orthorhombic Zr2Ga3 (Fdd2, orthorhombic) (face: (1 0 0), rich: Ga) was studied in r²SCAN+rVV10, where its E_surf of the energetically preferred (100) termination in the Ga-rich limit equals 1.77 J/m2.